First-principles data

| compound | symmetry | case | theory | valence band maximum below the vacuum level [eV] |
|---|---|---|---|---|
| CaPSe3 | P21/c | (100) surface, 11.3 Å film | vdW-DF2 | 5.75 |
| BaAg2SiSe2Te2 | Fmm2 | (110) surface, 3.6 Å film | PBEsol+SOC | 5.19 |